Relaxed structures from a DFT study of Nb on Ga's site in GaP (F-43m)

They can include metastable forms and reference structures, such as a clean host or a free molecule. Learned potentials proposed many of the starting structures, and made any amorphous part.

A periodic cell (Ga127NbP128, charge +1, net moment 1 μB), relaxed in HSE06:
256
Lattice="-10.9302 10.9302 10.9302 10.9302 -10.9302 10.9302 10.9302 10.9302 -10.9302" pbc="T T T"
Ga 10.906 8.164 -8.155
Ga 8.163 10.906 -8.155
P 6.829 6.83 -6.828
P 12.3 6.821 -6.814
P 9.559 9.559 -6.811
P 6.82 12.3 -6.813
Ga 5.462 5.462 -5.463
Ga 10.924 5.456 -5.452
Ga 5.455 10.924 -5.452
Ga 8.188 8.188 -5.449
P 6.83 4.097 -4.098
P 12.297 4.095 -4.094
P 4.097 6.83 -4.098
P 9.562 6.827 -4.091
P 6.827 9.562 -4.091
P 4.095 12.297 -4.094
Ga 10.929 2.73 -2.73
Ga 16.387 2.739 -2.74
Ga 8.195 5.461 -2.727
Ga 13.661 5.465 -2.731
Ga 5.46 8.195 -2.727
Ga 10.928 8.196 -2.726
Ga 2.729 10.929 -2.73
Ga 8.195 10.928 -2.726
Ga 5.465 13.661 -2.731
Ga 2.739 16.387 -2.74
P 6.833 1.365 -1.367
P 12.296 1.365 -1.366
P 4.097 4.097 -1.372
P 9.564 4.096 -1.365
P 15.028 4.098 -1.365
P 1.365 6.833 -1.367
P 6.828 6.828 -1.365
P 12.296 6.83 -1.364
P 4.096 9.564 -1.365
P 9.562 9.563 -1.364
P 1.365 12.296 -1.366
P 6.83 12.297 -1.364
P 4.098 15.028 -1.365
Nb 0 0 0
Ga 5.476 0 0
Ga 10.93 0 0
Ga 16.384 0 0
Ga 8.199 2.731 0.001
Ga 13.66 2.731 -0.001
Ga 2.754 2.754 0.029
Ga 0 5.476 0
Ga 5.465 5.465 0.004
Ga 10.93 5.463 0
Ga 2.731 8.2 0.001
Ga 8.195 8.196 0.001
Ga 0 10.93 0
Ga 5.463 10.93 0
Ga 2.731 13.661 -0.001
Ga 0 16.384 0
P 1.387 -1.388 1.423
P 6.833 -1.366 1.368
P 12.296 -1.365 1.366
P 17.752 -1.365 1.37
P -1.388 1.388 1.423
P 4.107 1.365 1.37
P 9.564 1.365 1.366
P 15.027 1.365 1.368
P 1.364 4.108 1.37
P 6.832 4.098 1.366
P 12.296 4.096 1.365
P -1.366 6.833 1.368
P 4.098 6.832 1.366
P 9.563 6.83 1.365
P 1.365 9.564 1.366
P 6.83 9.564 1.365
P -1.365 12.296 1.366
P 4.096 12.296 1.365
P 1.365 15.027 1.368
P -1.365 17.753 1.37
Ga 5.468 -2.728 2.735
Ga 10.929 -2.73 2.73
Ga 16.387 -2.739 2.74
Ga 8.2 0.001 2.735
Ga 13.66 -0.002 2.735
Ga 5.473 2.739 2.74
Ga 10.931 2.73 2.73
Ga 16.391 2.728 2.735
Ga -2.728 5.469 2.734
Ga 2.739 5.473 2.74
Ga 8.199 5.465 2.731
Ga 13.665 5.461 2.728
Ga 0.001 8.2 2.735
Ga 5.465 8.199 2.731
Ga 10.932 8.196 2.727
Ga -2.73 10.929 2.73
Ga 2.729 10.931 2.73
Ga 8.195 10.932 2.727
Ga -0.002 13.66 2.735
Ga 5.46 13.665 2.728
Ga -2.74 16.387 2.74
Ga 2.727 16.392 2.734
Ga 2.766 0.024 2.775
Ga 0.023 2.766 2.775
P 6.83 -4.098 4.098
P 12.297 -4.095 4.094
P 4.109 -1.37 4.117
P 9.564 -1.366 4.099
P 15.027 -1.367 4.102
P 1.37 1.371 4.119
P 6.833 1.366 4.102
P 12.296 1.366 4.099
P -1.37 4.109 4.117
P 4.1 4.1 4.102
P 9.563 4.095 4.094
P 15.03 4.097 4.098
P -4.098 6.83 4.098
P 1.366 6.833 4.102
P 6.83 6.83 4.095
P 12.298 6.827 4.091
P -1.366 9.564 4.099
P 4.095 9.563 4.094
P 9.563 9.564 4.091
P -4.095 12.297 4.094
P 1.365 12.296 4.099
P 6.827 12.298 4.091
P -1.367 15.027 4.102
P 4.097 15.03 4.098
Ga 5.462 -5.462 5.463
Ga 2.732 -2.732 5.478
Ga 8.196 -2.73 5.464
Ga 13.66 -2.734 5.467
Ga 0 0 5.481
Ga 5.474 0.006 5.478
Ga 10.93 0 5.465
Ga -2.732 2.732 5.478
Ga 2.741 2.742 5.481
Ga 8.2 2.733 5.467
Ga 13.663 2.73 5.464
Ga -5.463 5.462 5.463
Ga 0.005 5.474 5.478
Ga 5.468 5.468 5.467
Ga 10.936 5.456 5.453
Ga -2.73 8.197 5.464
Ga 2.733 8.2 5.467
Ga 8.198 8.198 5.453
Ga 0 10.93 5.465
Ga 5.455 10.936 5.453
Ga -2.734 13.66 5.467
Ga 2.729 13.664 5.464
P 6.829 -6.83 6.828
P 4.099 -4.1 6.835
P 9.563 -4.097 6.829
P 1.366 -1.367 6.84
P 6.835 -1.367 6.836
P 12.296 -1.366 6.832
P -1.367 1.366 6.84
P 4.102 1.368 6.839
P 9.564 1.366 6.832
P -4.1 4.1 6.835
P 1.368 4.103 6.839
P 6.832 4.1 6.832
P 12.296 4.097 6.829
P -6.83 6.83 6.828
P -1.367 6.835 6.836
P 4.1 6.833 6.832
P 9.56 6.821 6.814
P -4.097 9.564 6.829
P 1.366 9.564 6.832
P 6.82 9.561 6.814
P -1.366 12.296 6.832
P 4.097 12.297 6.829
Ga 8.191 -5.457 8.191
Ga 13.658 -5.462 8.196
Ga 5.464 -2.731 8.2
Ga 10.928 -2.73 8.196
Ga 2.734 0.002 8.204
Ga 8.2 0.001 8.2
Ga 0.001 2.734 8.204
Ga 5.469 2.735 8.203
Ga 10.931 2.73 8.196
Ga -2.731 5.465 8.2
Ga 2.735 5.469 8.203
Ga 8.202 5.461 8.196
Ga -5.457 8.191 8.191
Ga 0.001 8.2 8.2
Ga 5.461 8.202 8.196
Ga 10.954 8.164 8.156
Ga -2.73 10.928 8.196
Ga 2.73 10.932 8.196
Ga 8.163 10.954 8.156
Ga -5.462 13.658 8.196
P 9.542 9.543 9.507
P 9.565 -6.823 9.561
P 6.832 -4.098 9.565
P 4.1 -1.367 9.566
P 9.565 -1.366 9.565
P 1.367 1.367 9.567
P 6.833 1.366 9.565
P -1.367 4.1 9.566
P 4.102 4.102 9.565
P 9.564 4.097 9.563
P -4.098 6.832 9.565
P 1.366 6.834 9.566
P 6.833 6.833 9.558
P 12.295 6.822 9.561
P -6.823 9.565 9.561
P -1.367 9.565 9.565
P 4.096 9.565 9.563
P 6.822 12.295 9.561
Ga 8.175 -8.176 10.901
Ga 5.465 -5.465 10.926
Ga 2.734 -2.735 10.93
Ga 8.198 -2.731 10.929
Ga 0 0 10.93
Ga 5.467 0 10.93
Ga -2.735 2.734 10.93
Ga 2.734 2.734 10.931
Ga 8.198 2.73 10.931
Ga -5.465 5.465 10.926
Ga 0 5.467 10.93
Ga 5.465 5.465 10.935
Ga -8.176 8.176 10.901
Ga -2.731 8.199 10.929
Ga 2.73 8.199 10.932
Ga 8.176 8.176 10.959
P 6.833 -6.834 12.302
P 4.102 -4.102 12.295
P 1.367 -1.368 12.294
P 6.833 -1.366 12.295
P -1.368 1.367 12.294
P 4.1 1.366 12.295
P -4.102 4.102 12.295
P 1.366 4.1 12.295
P 6.832 4.098 12.296
P -6.834 6.833 12.302
P -1.367 6.834 12.295
P 4.097 6.832 12.296
Ga 5.469 -2.735 13.658
Ga 2.734 -0.002 13.657
Ga -0.002 2.734 13.657
Ga 5.464 2.731 13.661
Ga -2.735 5.469 13.658
Ga 2.73 5.465 13.661
P 4.102 -1.368 15.022
P 1.366 1.366 15.021
P -1.368 4.103 15.022
P 4.099 4.1 15.026
Ga 2.741 -2.742 16.38
Ga 0 0 16.379
Ga 5.474 -0.006 16.383
Ga -2.742 2.742 16.38
Ga 2.732 2.732 16.383
Ga -0.006 5.474 16.383
P 1.37 -1.371 17.742
P -1.371 1.371 17.742
P 4.109 1.369 17.744
P 1.369 4.109 17.744
Ga 2.766 -0.024 19.086
Ga -0.024 2.766 19.086
P 1.387 1.387 20.438

A periodic cell (Ga127NbP128, net moment 2 μB), relaxed in HSE06:
256
Lattice="-10.9302 10.9302 10.9302 10.9302 -10.9302 10.9302 10.9302 10.9302 -10.9302" pbc="T T T"
Ga 10.93 8.175 -8.175
Ga 8.175 10.93 -8.175
P 6.831 6.831 -6.831
P 12.299 6.816 -6.816
P 9.562 9.562 -6.828
P 6.816 12.299 -6.816
Ga 5.465 5.465 -5.466
Ga 10.929 5.456 -5.456
Ga 8.197 8.197 -5.463
Ga 5.456 10.929 -5.456
P 6.833 4.1 -4.1
P 12.296 4.093 -4.093
P 4.1 6.834 -4.1
P 9.564 6.83 -4.097
P 6.83 9.564 -4.097
P 4.093 12.297 -4.093
Ga 5.469 2.734 -2.734
Ga 10.929 2.729 -2.729
Ga 16.393 2.733 -2.733
Ga 2.734 5.469 -2.734
Ga 8.198 5.465 -2.732
Ga 13.662 5.465 -2.731
Ga 5.465 8.199 -2.732
Ga 10.93 8.197 -2.733
Ga 2.729 10.93 -2.729
Ga 8.197 10.93 -2.733
Ga 5.464 13.662 -2.731
Ga 2.733 16.394 -2.733
P 1.412 1.414 -1.413
P 6.831 1.366 -1.366
P 12.297 1.365 -1.365
P 17.758 1.367 -1.367
P 4.114 4.114 -1.369
P 9.564 4.098 -1.365
P 15.027 4.1 -1.366
P 1.366 6.832 -1.366
P 6.837 6.837 -1.366
P 12.296 6.832 -1.366
P 4.098 9.564 -1.366
P 9.565 9.565 -1.367
P 1.365 12.297 -1.365
P 6.832 12.296 -1.366
P 4.099 15.028 -1.366
P 1.367 17.759 -1.367
Nb -0.001 0 0
Ga 5.465 0 0
Ga 10.93 0 0
Ga 16.395 0 0
Ga 8.197 2.733 0
Ga 13.663 2.733 0
Ga 2.755 2.755 0.001
Ga 0 5.465 0
Ga 5.474 5.475 0.001
Ga 10.93 5.465 0
Ga 2.732 8.197 0
Ga 8.201 8.201 0.001
Ga 0 10.93 0
Ga 5.465 10.93 0
Ga 2.732 13.663 0
Ga 0 16.395 0
P 1.413 -1.413 1.413
P 6.831 -1.366 1.367
P 12.297 -1.365 1.365
P 17.758 -1.368 1.368
P -1.413 1.413 1.413
P 4.102 1.368 1.368
P 9.563 1.365 1.365
P 15.029 1.366 1.366
P 1.367 4.102 1.368
P 6.832 4.1 1.366
P 12.296 4.098 1.366
P -1.367 6.832 1.366
P 4.1 6.833 1.366
P 9.564 6.832 1.366
P 1.365 9.563 1.365
P 6.832 9.565 1.366
P -1.365 12.297 1.365
P 4.098 12.296 1.366
P 1.366 15.029 1.366
P -1.368 17.758 1.368
Ga 5.469 -2.734 2.734
Ga 10.929 -2.729 2.729
Ga 16.393 -2.733 2.733
Ga 8.197 0 2.733
Ga 13.663 0 2.733
Ga 5.467 2.733 2.734
Ga 10.93 2.729 2.729
Ga 16.391 2.734 2.734
Ga -2.734 5.469 2.734
Ga 2.733 5.467 2.733
Ga 8.198 5.465 2.732
Ga 13.662 5.465 2.732
Ga 0 8.197 2.733
Ga 5.465 8.199 2.732
Ga 10.93 8.197 2.733
Ga -2.73 10.93 2.73
Ga 2.729 10.931 2.729
Ga 8.197 10.93 2.733
Ga 0 13.663 2.733
Ga 5.465 13.662 2.732
Ga -2.733 16.393 2.733
Ga 2.734 16.391 2.734
Ga 2.755 0.001 2.755
Ga 0 2.755 2.756
P 6.833 -4.1 4.1
P 12.296 -4.094 4.094
P 4.114 -1.369 4.114
P 9.564 -1.366 4.099
P 15.028 -1.367 4.1
P 1.368 1.368 4.102
P 6.832 1.366 4.1
P 12.296 1.365 4.098
P -1.37 4.114 4.114
P 4.098 4.099 4.099
P 9.564 4.093 4.094
P 15.027 4.1 4.1
P -4.101 6.833 4.1
P 1.366 6.833 4.1
P 6.83 6.83 4.097
P 12.296 6.83 4.098
P -1.366 9.564 4.099
P 4.093 9.564 4.094
P 9.563 9.564 4.099
P -4.094 12.297 4.094
P 1.365 12.296 4.098
P 6.83 12.297 4.098
P -1.367 15.028 4.1
P 4.1 15.027 4.1
Ga 5.465 -5.466 5.466
Ga 10.928 -5.456 5.456
Ga 2.734 -2.734 5.469
Ga 8.198 -2.732 5.466
Ga 13.662 -2.732 5.465
Ga 0 0 5.465
Ga 5.474 0.001 5.475
Ga 10.93 0 5.465
Ga -2.734 2.734 5.469
Ga 2.733 2.733 5.467
Ga 8.198 2.731 5.465
Ga 13.661 2.732 5.466
Ga -5.466 5.466 5.466
Ga 0.001 5.474 5.475
Ga 5.464 5.464 5.465
Ga 10.931 5.456 5.456
Ga -2.732 8.199 5.466
Ga 2.731 8.199 5.465
Ga 8.196 8.196 5.461
Ga -5.456 10.929 5.456
Ga -0.001 10.93 5.465
Ga 5.455 10.932 5.456
Ga -2.732 13.662 5.465
Ga 2.731 13.662 5.466
P 6.831 -6.832 6.832
P 12.299 -6.816 6.816
P 4.1 -4.1 6.834
P 9.564 -4.098 6.831
P 1.366 -1.366 6.832
P 6.836 -1.367 6.837
P 12.296 -1.366 6.832
P -1.367 1.366 6.832
P 4.099 1.366 6.833
P 9.564 1.366 6.832
P -4.101 4.1 6.834
P 1.366 4.1 6.833
P 6.83 4.096 6.83
P 12.296 4.097 6.831
P -6.832 6.832 6.832
P -1.367 6.837 6.837
P 4.096 6.83 6.83
P 9.56 6.816 6.816
P -4.098 9.564 6.831
P 1.366 9.565 6.832
P 6.815 9.561 6.816
P -6.817 12.3 6.816
P -1.367 12.296 6.832
P 4.097 12.297 6.831
Ga 10.93 -8.175 8.175
Ga 8.197 -5.464 8.197
Ga 5.465 -2.732 8.199
Ga 10.93 -2.733 8.198
Ga 2.732 0 8.198
Ga 8.201 0 8.201
Ga 0 2.733 8.198
Ga 5.464 2.731 8.199
Ga 10.93 2.733 8.198
Ga -2.732 5.465 8.199
Ga 2.731 5.465 8.199
Ga 8.196 5.461 8.196
Ga -5.464 8.197 8.197
Ga 0 8.201 8.201
Ga 5.461 8.196 8.197
Ga 10.93 8.175 8.175
Ga -8.176 10.93 8.175
Ga -2.733 10.93 8.198
Ga 2.732 10.93 8.198
Ga 8.174 10.931 8.175
P 9.516 9.517 9.517
P 9.562 -6.829 9.563
P 6.83 -4.098 9.564
P 4.098 -1.366 9.564
P 9.565 -1.367 9.566
P 1.364 1.365 9.564
P 6.831 1.366 9.565
P -1.366 4.098 9.564
P 4.093 4.093 9.564
P 9.564 4.098 9.564
P -4.098 6.83 9.564
P 1.366 6.832 9.565
P 6.816 6.816 9.561
P -6.829 9.563 9.563
P -1.367 9.565 9.566
P 4.098 9.564 9.564
Ga 8.175 -8.175 10.93
Ga 5.455 -5.456 10.929
Ga 2.729 -2.729 10.93
Ga 8.197 -2.733 10.93
Ga 0 0 10.931
Ga 5.465 0 10.931
Ga -2.73 2.729 10.93
Ga 2.729 2.729 10.931
Ga 8.197 2.733 10.931
Ga -5.456 5.456 10.929
Ga -0.001 5.465 10.93
Ga 5.455 5.455 10.932
Ga -8.175 8.175 10.93
Ga -2.733 8.198 10.931
Ga 2.732 8.197 10.93
Ga 8.174 8.174 10.931
P 6.816 -6.816 12.3
P 4.093 -4.094 12.297
P 1.364 -1.365 12.298
P 6.831 -1.367 12.296
P -1.365 1.365 12.298
P 4.098 1.365 12.297
P -4.094 4.094 12.297
P 1.365 4.098 12.297
P 6.83 4.097 12.297
P -6.816 6.816 12.3
P -1.367 6.832 12.296
P 4.097 6.83 12.297
Ga 5.464 -2.732 13.662
Ga 2.732 0 13.663
Ga 0 2.733 13.663
Ga 5.465 2.732 13.662
Ga -2.732 5.465 13.662
Ga 2.731 5.465 13.662
P 4.099 -1.367 15.028
P 1.366 1.366 15.029
P -1.367 4.1 15.028
P 4.1 4.1 15.027
Ga 2.733 -2.733 16.394
Ga 0 0 16.395
Ga -2.734 2.733 16.394
Ga 2.733 2.734 16.392
P 1.367 -1.368 17.759
P -1.368 1.368 17.759

A periodic cell (Ga127NbP128, charge -1, net moment 3 μB), relaxed in r2SCAN:
256
Lattice="-10.9039 10.9039 10.9039 10.9039 -10.9039 10.9039 10.9039 10.9039 -10.9039" pbc="T T T"
P 12.256 9.515 -9.515
P 9.514 12.256 -9.514
Ga 10.916 8.165 -8.165
Ga 8.164 10.915 -8.164
P 6.818 6.818 -6.818
P 12.271 6.791 -6.791
P 9.539 9.539 -6.82
P 6.791 12.271 -6.791
Ga 5.456 5.456 -5.457
Ga 8.183 8.183 -5.457
Ga 10.902 10.901 -5.463
Ga 10.91 5.438 -5.439
Ga 13.631 8.17 -5.449
Ga 5.438 10.911 -5.439
Ga 8.17 13.631 -5.449
P 6.822 4.093 -4.093
P 12.268 4.077 -4.077
P 4.093 6.822 -4.093
P 9.544 6.815 -4.09
P 6.815 9.544 -4.09
P 4.077 12.268 -4.077
Ga 5.456 2.732 -2.732
Ga 10.905 2.718 -2.718
Ga 16.363 2.719 -2.719
Ga 13.632 5.448 -2.723
Ga 2.732 5.456 -2.732
Ga 8.183 5.456 -2.728
Ga 5.455 8.183 -2.728
Ga 10.906 8.178 -2.729
Ga 2.718 10.905 -2.718
Ga 8.178 10.906 -2.73
Ga 5.448 13.632 -2.723
Ga 2.719 16.364 -2.719
P 1.514 1.514 -1.514
P 6.814 1.365 -1.364
P 12.269 1.359 -1.359
P 17.726 1.361 -1.362
P 4.125 4.126 -1.367
P 9.541 4.088 -1.362
P 14.995 4.087 -1.362
P 1.365 6.814 -1.365
P 6.83 6.83 -1.365
P 12.267 6.815 -1.363
P 4.088 9.541 -1.362
P 9.545 9.545 -1.365
P 1.359 12.269 -1.359
P 6.815 12.267 -1.363
P 4.086 14.995 -1.362
P 1.361 17.727 -1.362
Ga 5.444 0.003 -0.003
Ga 10.903 0 0
Ga 16.366 -0.003 0.002
Ga 8.175 2.727 0
Ga 13.633 2.724 0.003
Ga 2.769 2.769 0.001
Ga 0.003 5.445 -0.003
Ga 5.474 5.474 -0.001
Ga 10.904 5.452 0.001
Ga 16.351 5.454 0.004
Ga 2.727 8.176 0
Ga 8.186 8.187 0.001
Ga 0 10.903 0
Ga 5.452 10.905 0.001
Ga 2.724 13.633 0.003
Ga -0.002 16.366 0.002
Ga 5.453 16.351 0.004
P 6.81 -1.362 1.363
P 12.269 -1.359 1.359
P 17.724 -1.365 1.365
P 4.086 1.363 1.365
P 9.539 1.362 1.362
P 14.997 1.363 1.363
P 1.362 4.086 1.365
P 6.816 4.091 1.364
P 12.267 4.088 1.363
P 17.708 4.096 1.366
P -1.362 6.81 1.363
P 4.09 6.816 1.364
P 9.542 6.816 1.365
P 14.988 6.817 1.363
P 1.361 9.539 1.362
P 6.816 9.542 1.364
P -1.359 12.269 1.359
P 4.087 12.267 1.363
P 1.363 14.997 1.363
P 6.817 14.988 1.363
P -1.364 17.724 1.365
P 4.096 17.708 1.366
Ga 5.449 -2.728 2.728
Ga 10.903 -2.717 2.717
Ga 16.36 -2.721 2.72
Ga 2.723 -0.023 2.725
Ga 8.173 -0.001 2.725
Ga 13.633 0.002 2.725
Ga -0.024 2.723 2.725
Ga 5.448 2.721 2.723
Ga 10.903 2.723 2.724
Ga 16.353 2.727 2.733
Ga -2.728 5.449 2.728
Ga 2.72 5.448 2.723
Ga 8.178 5.45 2.727
Ga 13.627 5.453 2.728
Ga -0.001 8.173 2.725
Ga 5.45 8.178 2.727
Ga 10.903 8.179 2.73
Ga -2.718 10.903 2.718
Ga 2.723 10.903 2.724
Ga 8.178 10.903 2.73
Ga 0.002 13.633 2.725
Ga 5.453 13.627 2.728
Ga -2.72 16.36 2.72
Ga 2.727 16.353 2.734
P 6.816 -4.09 4.091
P 12.269 -4.074 4.074
P 4.096 -1.366 4.1
P 9.539 -1.362 4.088
P 14.994 -1.36 4.089
P 1.362 1.362 4.082
P 6.814 1.361 4.09
P 12.267 1.363 4.089
P -1.366 4.097 4.1
P 4.086 4.087 4.087
P 9.541 4.084 4.087
P 14.989 4.091 4.092
P -4.091 6.816 4.091
P 1.361 6.814 4.09
P 6.813 6.813 4.088
P 12.265 6.814 4.09
P -1.362 9.539 4.088
P 4.084 9.541 4.087
P 9.541 9.541 4.093
P -4.074 12.268 4.074
P 1.363 12.267 4.089
P 6.814 12.266 4.09
P -1.361 14.994 4.089
P 4.091 14.989 4.092
Ga 10.904 -5.43 5.43
Ga 13.632 -2.721 5.448
Ga 2.719 2.72 5.445
Ga 5.448 5.448 5.449
Ga 10.901 5.447 5.45
Ga -5.43 10.904 5.43
Ga 5.447 10.901 5.45
Ga -2.721 13.632 5.449
Ga 5.454 -5.455 5.456
Ga 8.177 -2.726 5.454
Ga 5.454 -0.004 5.457
Ga 10.903 0 5.452
Ga 8.176 2.723 5.451
Ga 13.627 2.728 5.456
Ga -5.456 5.454 5.456
Ga -0.004 5.454 5.457
Ga -2.726 8.177 5.454
Ga 2.722 8.176 5.451
Ga 8.175 8.175 5.454
Ga 13.624 8.181 5.456
Ga 0 10.903 5.452
Ga 2.728 13.627 5.456
Ga 8.181 13.625 5.456
P 6.817 -6.818 6.817
P 12.271 -6.778 6.778
P 4.092 -4.092 6.82
P 9.539 -4.088 6.814
P 1.363 -1.363 6.811
P 6.817 -1.363 6.82
P 12.266 -1.363 6.816
P -1.363 1.363 6.811
P 4.087 1.361 6.813
P 9.541 1.363 6.816
P -4.092 4.092 6.819
P 1.361 4.087 6.813
P 6.812 4.084 6.812
P 12.266 4.091 6.817
P -6.818 6.817 6.817
P -1.363 6.817 6.82
P 4.084 6.812 6.812
P 9.537 6.804 6.807
P -4.089 9.539 6.814
P 1.363 9.541 6.816
P 6.803 9.538 6.807
P -6.779 12.271 6.778
P -1.363 12.266 6.816
P 4.09 12.266 6.817
Ga 10.903 -8.135 8.134
Ga -8.135 10.902 8.134
Ga 8.181 -5.456 8.183
Ga 5.453 -2.728 8.181
Ga 10.904 -2.728 8.177
Ga 2.724 -0.003 8.175
Ga 8.18 -0.001 8.181
Ga -0.003 2.724 8.175
Ga 5.448 2.723 8.176
Ga 10.901 2.729 8.18
Ga 2.723 5.448 8.176
Ga 8.17 5.449 8.176
Ga -2.728 5.453 8.181
Ga -5.456 8.181 8.183
Ga -0.001 8.18 8.181
Ga 5.449 8.17 8.176
Ga 10.88 8.18 8.18
Ga -2.729 10.904 8.177
Ga 2.729 10.901 8.18
Ga 8.179 10.881 8.18
P 9.54 -6.818 9.541
P 6.814 -4.09 9.543
P 4.088 -1.363 9.541
P 9.542 -1.365 9.542
P 1.359 1.359 9.539
P 6.814 1.363 9.541
P -1.363 4.088 9.541
P 4.077 4.077 9.54
P 9.54 4.092 9.541
P -4.09 6.814 9.543
P 1.363 6.815 9.541
P 6.791 6.791 9.537
P -6.818 9.539 9.541
P -1.365 9.542 9.542
P 4.092 9.54 9.541
P 9.513 9.513 9.55
Ga 8.18 -8.182 10.928
Ga 2.723 -2.724 10.905
Ga 8.179 -2.731 10.905
Ga 0 0 10.905
Ga 5.452 -0.001 10.904
Ga -2.724 2.723 10.905
Ga 2.718 2.718 10.903
Ga 8.178 2.729 10.902
Ga 5.439 5.438 10.897
Ga -0.001 5.452 10.904
Ga -8.181 8.18 10.928
Ga -2.731 8.179 10.905
Ga 2.729 8.178 10.902
Ga 8.164 8.164 10.894
P 1.361 -1.362 12.269
P 6.816 -1.365 12.266
P -1.362 1.362 12.269
P 4.088 1.362 12.267
P 1.362 4.088 12.267
P 6.815 4.09 12.265
P -1.365 6.816 12.266
P 4.09 6.815 12.264
Ga 5.45 -2.727 13.63
Ga 2.727 0 13.632
Ga 0 2.727 13.632
Ga 5.455 2.728 13.625
Ga -2.727 5.451 13.63
Ga 2.728 5.455 13.625
P 4.09 -1.365 14.992
P 1.365 1.365 14.994
P -1.365 4.091 14.992
P 4.093 4.093 14.986
Ga 0.002 0.003 16.362
Ga 2.732 2.732 16.352
P 1.362 -1.364 17.721
P -1.364 1.363 17.721
Nb 0.1 0.102 21.704
